Calculated properties

Q: What does BEEF-vdW on rev-vdW-DF2 geometries give for an ordered monolayer of the phosphonic acid C6H7O3P (R-PO(OH)2 → RPO3* + H2, R = phenyl) on (111) face of bare nickel (areal density 3.85 nm⁻², 2-molecule supercell) (remark: not checked against measurements)?
A: The per-molecule reaction energy ΔEr (from the uncoated surface and gaseous reactant, ΔEr < 0 favorable) is -0.70 eV and the bare-substrate work function is 5.27 eV.

Q: What does LAK on r²SCAN geometries give for an O atom (bonded to 2 In and 1 Ga; 2.37 Å from the defect) at interstitial H (charge +1; as a hydroxyl; nearest metals Ga at 2.4 Å, In at 2.6 Å, Ga at 2.7 Å, Zn at 2.9 Å and Ga at 3.2 Å) in amorphous multicomponent oxide with In, Ga and Zn cations in a mole ratio of 1:3:2 (remark: such values missed their lab check; a learned potential made the glass)?
A: The ¹⁷O QCC (C_Q) is 3.37 MHz.

Task: estimate the rev-vdW-DF2 result for the decomposition of surface-bound SiH4 to surface-bound SiH3 and H on Si-terminated PtSi(011) (b < a < c) bearing an F precoverage of 10.1 per nm² (1.58 nm² surface supercell) (remark: this method missed its lab check on clean surfaces' barriers; the surface itself rearranges; the layer rearranges into a lower form than its reference; an adsorbed state may be short-lived; it may split as it lands; the layer has a lower arrangement that the search missed; counts from the reactant's rearranged layer; the top may be too high, as its layer is in a higher form than the reactant's; may include a further rebuilding of the surface; the barrier may be too low, as DFT didn't follow the whole path).
Answer: energy barrier for the surface reaction from the adsorbed initial state 0.85 eV

Task: estimate the harmonic transition-state theory on r²SCAN+rVV10//rev-vdW-DF2 result for Si2Cl6* dissociation to 2 SiCl3* on the Si termination of Mo3Si(110), precovered with 8.9 Si per nm² (1.35 nm² surface supercell) (remark: the same calculation in rev-vdW-DF2 missed its lab check on clean surfaces' barriers; the path may rise further; only an estimate, as no saddle converged; may be too fast, as any rise to the separated fragments isn't counted).
Answer: base-10 logarithm of the forward reaction rate constant in s⁻¹ at 200 °C 3.6, base-10 logarithm of the forward reaction rate constant in s⁻¹ at 300 °C 5.1, base-10 logarithm of the forward reaction rate constant in s⁻¹ at 400 °C 6.2 and log10 of the reaction probability per gas-surface collision at 300 °C -7.0

Q: What does rev-vdW-DF2 give for an ordered monolayer of the carboxylic acid C13H26O2 (R-COOH → RCOO* + H*, R = dodecyl, H* on a surface anion) on unpassivated (110) face of rutile-structured SnO2 (areal density 4.66 nm⁻², 2-molecule supercell) (remark: not checked against measurements; sensitive to the slab's thickness; not every molecule is bonded to the surface; protons moved, so the layer isn't quite the equation's product)?
A: The per-molecule reaction energy ΔEr (from the uncoated surface and gaseous reactant, ΔEr < 0 favorable) is -2.74 eV and the areal reaction energy ΔE/A (uncoated surface and gas as reference, ΔE < 0 favorable) is -12.8 eV/nm².

Q: What does ωB97M-V/SMD//B3LYP-D4 with no outer waters give for the aqueous species Ti(C5H7O2)(H2O)4²⁺ (octahedral, doublet, ligand bound by 2 carbonyl O; ligand, in any protonation state: acetylacetonate)?
A: The lowest Wiberg bond order from Ti to the ligand's carbonyl O is 0.58, the highest Wiberg bond order from Ti to the ligand's carbonyl O is 0.60, the lowest Ti–OH2 Wiberg bond index is 0.33 and the highest Wiberg bond index (WBI) between Ti and a coordinated water molecule is 0.38.

Task: estimate the PBEsol on HSE06 geometries result for the Au_{Si} defect in 3C-SiC in No. 216 (3C polytype, charge -2, spin 1/2, about Cs symmetry, nucleus: Si with 4 C at 1.82 to 1.90 Å, 1.82 Å from the atom with the most spin) (remark: the isotropic part lacks core polarization).
Answer: ²⁹Si isotropic hyperfine coupling constant 6.54 MHz and ²⁹Si anisotropic HFCC A_aniso (A∥ = A_iso + 2A_aniso) 0.00 MHz

Q: What does rev-vdW-DF2 give for (CH3)2NNH2 adsorbed on the Mo(110) surface with 2.3 preadsorbed Cp ligands per nm² (1.75 nm² surface supercell) (remark: this method missed its lab check on clean surfaces; the clean surface's cell may differ in width)?
A: The adsorption energy relative to that on the clean surface (positive = destabilized) is 0.67 eV.

Q: What does r²SCAN on r²SCAN+rVV10 geometries give for a surface O atom (bonded to H and 2 Hf, and to Hf of the adsorbate; 0.1 Å above the adsorbate-free surface's top heavy atom) beside intact adsorbed HfCl4 on hydroxylated monoclinic HfO2(001), with 7.6 bridging OH per nm² (coverage 0.95 per nm²) (remark: partly dissociated, with a bond stretched by over 18%)?
A: The net Bader charge of the oxygen atom in the ground state is -1.35 e and the final-state Bader charge of O, including the core-hole charge is -0.86 e.

Q: What does detailed balance with unit sticking on RPBE//rev-vdW-DF2 give for CH3CH(CH3)NC(CH3)NC(CH3)CH3 adsorbed on Al-terminated NiAl(100) (remark: the same calculation in rev-vdW-DF2 missed its lab check on binding energies)?
A: The log10 k_des (s⁻¹) at 200 °C is 2.0, the log10 k_des (s⁻¹) at 300 °C is 5.2 and the log10 k_des (s⁻¹) at 400 °C is 7.4.

Q: What does r²SCAN molecular dynamics give for the recoil ejection of GaF from the surface of HF-modified (0.9 nm⁻²) reconstructed a-InGaZnO4 surface with OH (single trajectory, 13.96 eV kick to the whole GaF group along the outward normal (4 Ga-O surface bonds, Ga 1.70 Å below the topmost atom), 1.16 nm² cell at 0 K, fragment taken as the kicked atoms with the ligands they carried, less any lost on the way) (remark: a learned potential made the glass)?
A: The magnetization inside the outgoing fragment's atomic spheres at 10.3 fs is 0.00 μB, the magnetization inside the outgoing fragment's atomic spheres at 19.3 fs is 0.00 μB, the magnetization inside the outgoing fragment's atomic spheres at 31.3 fs is 0.00 μB, the magnetization inside the outgoing fragment's atomic spheres at 43.3 fs is 0.00 μB, the magnetization inside the outgoing fragment's atomic spheres at 58.3 fs is 0.00 μB and the magnetization inside the outgoing fragment's atomic spheres at 76.3 fs is 0.00 μB.

Q: What does HSE06 on r²SCAN geometries give for a Zn atom (bonded to 4 O; 3.99 Å from the defect) (the lower in coupling of 2 such) at an O vacancy with one H 3.9 Å away (charge -1; as H on metal; the missing O was bonded to 1 In and 3 Zn; the metals nearest to the vacant site are Zn at 1.5 Å, Zn at 1.7 Å, Zn at 1.8 Å, Zn at 2.6 Å and Zn at 2.9 Å) in amorphous indium-zinc oxide (1:3 In:Zn) (remark: such values missed their lab check; a learned potential made the glass; metals trap two of the electrons, and in HSE06 such forms are almost never as stable as charge +1)?
A: The electric quadrupole interaction constant C_Q(⁶⁷Zn) is -21.5 MHz.

Task: estimate the PBEsol on r²SCAN geometries result for an extra Ag atom in organosilicate glass (SiCOH) with one methyl group to each Si (mean over cells' lowest sites) (remark: not checked against measurements; the glass is a bond-switching model).
Answer: (+/0) defect level above the top of the valence band 3.12 eV and (0/-) defect level above the top of the valence band 3.63 eV

Q: What does HSE06 hybrid DFT give for the Sr_{Zr} defect in monoclinic ZrO2 in No. 14 (overall spin moment 0 μB when the defect charge is 0, 1 μB when it is -1, metastable arrangement when it is 0) (remark: one charge is never the lowest (negative U); the carrier changes its orbital on the way; the host also self-traps holes; such barriers missed their lab check, and real ones can be far lower)?
A: The classical thermal barrier for hole capture from the 1D configuration-coordinate model, starting charge state -1 is 0.24 eV.

Task: estimate the HSE06 on r²SCAN geometries result for an H atom (neighbours In at 1.80 Å (which has 4 O), In at 1.99 Å (5 O); nearest O at 2.65 and 2.69 Å) at an O vacancy holding two H (charge 0; as two H on metals; the missing O was bonded to 2 In, 1 Ga and 1 Zn; nearest metals Zn at 2.1 Å, Ga at 2.1 Å, In at 2.2 Å, In at 2.3 Å and In at 3.4 Å) in amorphous multicomponent oxide with In, Ga and Zn cations in a mole ratio of 5:1:3 (remark: such values missed their lab check, which had only other elements; a learned potential made the glass).
Answer: NQCC C_Q for ²H 0.077 MHz and electric-field-gradient (EFG) asymmetry η 0.07

Q: What does r²SCAN+rVV10 give for the reaction N-H* + WF6 → N-WF5* + HF (first ligand exchange) on TiN(111) with a full monolayer of NH in the next-layer N positions (surface cell area 0.93 nm²) (remark: not checked against measurements)?
A: The adsorption energy before reaction (negative if bound) is -1.23 eV, the energy of reaction between isolated reactants and isolated products is 0.82 eV and the E(separated products, best site found) − E(separated reactants) is -0.74 eV.

Task: estimate the r²SCAN+rVV10 result for the band of the antisymmetric Si-C stretch of CH3 bonded to Si (mixed with the skeletal bend at Si bonded to two C and two O; rock of CH3 bonded to Si; one mode per cell) at the reacting site after the step O-H* + O-SiMe2(NMe2)* → (O)2SiMe2* + HNMe2 (earlier: SiMe2(NMe2)2 binds at O-H and loses NMe2 as HNMe2) on amorphous SiO2 surface with 4.1 OH groups per nm² (1.5 nm² supercell) (remark: one small patch, and a learned potential made the glass; the product may have lower forms).
Answer: participation of the named motion in the band 50 %

Q: What does LAK on r²SCAN geometries give for a Ga atom (bonded to 4 O at 1.82 to 1.89 Å) (the higher in coupling of 2 such) in amorphous multicomponent oxide with In, Ga and Zn cations in a mole ratio of 3:2:1 (no defects, quench #7) (remark: such values missed their lab check; a learned potential made the glass)?
A: The ⁷¹Ga C_Q is 18.7 MHz.

Q: What does r²SCAN+rVV10 give for a Zr atom (bonded to 4 Cl, and to F of the surface) of intact adsorbed ZrCl4 on (0001) surface of β-Si3N4 with 6.0 F/nm² and 6.0 NH/nm² (adsorbed at a surface density of 0.67 × 10¹⁴ per cm²)?
A: The d_min(Zr–Cl) is 2.32 Å, the maximum bond distance r_max(Zr–Cl) is 2.37 Å, the Zr(adsorbate)-F(surface) bond distance is 2.42 Å and the vertical distance above the highest heavy atom of the adsorbate-free surface is 2.4 Å.

Q: What does r²SCAN+rVV10 give for a Cl atom (bonded to Hf, and to 2 Ga of the surface) of intact adsorbed HfCl4 on clean β-Ga2O3(010) surface (adsorbed at a surface density of 0.73 × 10¹⁴ per cm²) (remark: the surface is metastable, as it has a lower form; at best metastable, as a reacted form is lower; a bond of the surface opens)?
A: The bond distance R(Cl–Hf) is 2.64 Å, the closest Cl–Ga contact distance to the surface is 2.42 Å, the longest Cl–Ga bond length to the surface is 2.51 Å and the vertical distance above the highest heavy atom of the adsorbate-free surface is 1.5 Å.

Task: estimate the r²SCAN+rVV10 result for the etch step (*Ge)(*Si)SiF2 + F(g) → (*Ge)SiF3 + *Si• (F• breaking the Si-Si back bond; once the site has reacted with 1 F2; Ge in place of one of the site's Si neighbours) on mono-F-terminated Si(100)-(2×1) (one F bonded to each dimer atom) (surface unit cell of 1.18 nm²) (remark: the path was followed in a higher electronic state).
Answer: bond distance of the new Si–F bond in the final state 1.58 Å

Q: What does G0W0@ωB97X-D3(BJ)//ωB97X-D3(BJ) give for gaseous GaMe(OH2) (name: aqua(methyl)gallium) (remark: not checked against measurements)?
A: The binding energy of occupied level 8, counted from the highest, with levels of like energy grouped is 25.1 eV and the binding energy of occupied level 9, counted from the highest, with levels of like energy grouped is 33.3 eV.

Task: estimate the PBE0-D3(BJ) on r²SCAN+rVV10 geometries result for the reaction As-As + HCl → As-Cl + H-As of one molecule with one As-As bond in As2Se3 with an amorphous structure (one bond, 2.55 Å, low-TS site, attacked As: 2 Se, 1 As, leaving As: 1 Se, 2 As, at 85° and 101° to the bond) (remark: a learned potential made the glass).
Answer: computed band gap at Γ of the host cell before the molecule is added 2.72 eV, computed band gap Eg of the simulation cell (Γ point, pre-reactive complex) 2.63 eV and computed HOMO–LUMO gap of the product cell at Γ 2.72 eV

Task: estimate the harmonic transition-state theory on optB88-vdW//rev-vdW-DF2 result for CH3OH* → CH2OH* + H* on Ir(111) precovered with 2.9 CH2CHCH2/nm² (1.03 nm² surface supercell) (remark: the same calculation in rev-vdW-DF2 missed its lab check on clean surfaces' barriers).
Answer: base-10 logarithm of the forward reaction rate constant in s⁻¹ at 200 °C 2.7, base-10 logarithm of the forward reaction rate constant in s⁻¹ at 300 °C 4.3, base-10 logarithm of the forward reaction rate constant in s⁻¹ at 400 °C 5.4, log10 of the reverse rate coefficient in s⁻¹ per surface site at 300 °C, for unit coverages of the reacting species 5.9 and log10 of the unblocked reaction probability per gas-surface encounter at 300 °C (no blocking by the layer) -6.6

Q: What does rev-vdW-DF2 give for an ordered monolayer of the amine C6H7N (R-NH2 → RNH2*, R = phenyl) on bare Ti(0001) (3.37 molecules per nm², 1 per cell) (remark: not checked against measurements; r2SCAN+rVV10's magnetism here may be an artefact)?
A: The bare-substrate work function is 4.58 eV.

Task: estimate the HSE06 on r²SCAN geometries result for an In atom (neighbours O at 2.13, 2.15, 2.17, 2.19 and 2.46 Å; H at 1.84 Å; nearest metal In at 2.98 Å; 1.84 Å from the defect) at an O vacancy holding one H (charge +1; as H on metal; the missing O was bonded to 3 In and 2 Zn; nearest metals Zn at 1.9 Å, In at 2.1 Å, In at 2.5 Å, In at 2.7 Å and Zn at 2.7 Å) in amorphous indium-zinc oxide (1:2 In:Zn) (remark: such values missed their lab check, which had only other elements; a learned potential made the glass).
Answer: ¹¹⁵In NQCC (C_Q) 210 MHz and electric-field-gradient (EFG) asymmetry η 0.30

Task: estimate the r²SCAN on r²SCAN+rVV10 geometries result for a free-standing (001) film of 6 cation layers cut from antipolar orthorhombic (Pbca) HfO2 (indexed on a 10.0 × 5.2 × 5.0 Å cell, bare, doped with 2 Al for Hf and 1 O vacancy per 52 Å² cell, dopants in the second cation layer) (remark: not checked against measurements; includes a move of the O vacancy to the surface).
Answer: energy of solution with corundum consumed and monoclinic HfO2 released 0.410 eV per Al and change in E_vac(dopant side) − E_vac(far side) due to doping 1.09 eV

Task: estimate the ωB97X-D3(BJ) result for the transition state for conversion of W(OH)3Br2 and H2O into W(OH)4Br and HBr by homogeneous vapor-phase protonolysis (doublet (S = 1/2) path, step 1 of 2).
Answer: distance between the W and Br atoms whose bond is broken in the reaction 3.77 Å, W–Br Mayer BO (bond cleaved in the reaction) 0.11, distance between the H and O atoms whose bond is broken in the reaction 1.04 Å, H–O Mayer BO (bond cleaved in the reaction) 0.76, separation of the tungsten and oxygen atoms between which the reaction forms a bond 2.15 Å and Mayer bond index of the W-O bond that the reaction creates 0.48

Task: estimate the DFT (PBEsol) result for V2AlC in P63/mmc (MAX-phase structure, in shear on (10-10) along [-12-10], other stresses relaxed).
Answer: true stress in shear at 1.4% strain 1.96 GPa, true stress in shear at 3.5% strain 4.81 GPa, true stress in shear at 7% strain 9.20 GPa, true stress in shear at 10.5% strain 13.4 GPa, true stress in shear at 14% strain 17.4 GPa and true stress in shear at 17.5% strain 20.9 GPa

Task: estimate the ωB97M-V/SMD//B3LYP-D4 with 12 explicit outer waters result for [CrO2(C2O4)(H2O)2]⁰(aq) (octahedral, singlet, ligand bound by 2 carboxyl O; ligand, in any protonation state: oxalate) (remark: a species may have a lower form).
Answer: total outer-water charge (IAO) 0.25 e

Q: What does LAK on r²SCAN geometries give for a Ga atom (neighbours O at 1.87, 1.88, 1.99 and 2.00 Å; H at 1.63 Å; nearest metal Ga at 2.89 Å; 1.63 Å from the defect) at an O vacancy holding one H (charge -1; as H on metal; the missing O was bonded to 2 Ga and 1 Zn; nearest metals Zn at 1.8 Å, Ga at 1.8 Å, Ga at 2.4 Å, Ga at 3.0 Å and Ga at 3.2 Å) in amorphous gallium-zinc oxide (2:1 Ga:Zn) (remark: such values missed their lab check; a learned potential made the glass; it may ionize in a larger cell; metals trap two of the electrons)?
A: The ⁷¹Ga C_Q is -7.8 MHz and the electric-field-gradient (EFG) asymmetry η is 0.40.

Task: estimate the transition-state theory on CCSD(T)//ωB97M-V result for the gas-phase reaction La(OMe)3 + NH3 → La(NH2)(OMe)2 + MeOH (remark: not checked against measurements; the saddle lies below the separated products; the reactants first form a complex; the barrier from the reactants' complex may be much higher).
Answer: log10 of the rate per molecule in s⁻¹ at a co-reactant partial pressure of 100 Pa and 200 °C -1.4, log10 of the rate per molecule in s⁻¹ at a co-reactant partial pressure of 100 Pa and 300 °C 0.2 and log10 of the rate per molecule in s⁻¹ at a co-reactant partial pressure of 100 Pa and 400 °C 1.4